Computed values

r2SCAN run on indium phosphide (F-43m), under [211] uniaxial tensile stress finished: volumetric strain at a tensile strain of 15% = 7.5 %, volumetric strain at a tensile strain of 17.5% = 9.0 %, volumetric strain at a tensile strain of 20% = 10.7 %, volumetric strain at a tensile strain of 21.2% = 11.6 %, volumetric strain at a tensile strain of 22.5% = 13.0 %
r2SCAN run on gold (Fm-3m), under [111] uniaxial tensile stress finished: volumetric strain at a tensile strain of 1% = 0.2 %, volumetric strain at a tensile strain of 2.5% = 0.5 %, volumetric strain at a tensile strain of 5% = 1.3 %
r2SCAN run on W (Im-3m), in uniaxial strain normal to (111), lateral lattice held finished: volumetric strain at a tensile strain of 1.2% = 1.2 %, volumetric strain at a tensile strain of 3% = 3.0 %, volumetric strain at a tensile strain of 6% = 6.0 %, volumetric strain at a tensile strain of 9% = 9.0 %, volumetric strain at a tensile strain of 12% = 12.0 %, volumetric strain at a tensile strain of 15% = 15.0 %
r2SCAN run on AlAs (F-43m), in shear on (111) along [11-2], other stresses relaxed finished: volumetric strain at a shear strain of 42% = -6.5 %, volumetric strain at a shear strain of 45.5% = -7.7 %, volumetric strain at a shear strain of 49% = -9.0 %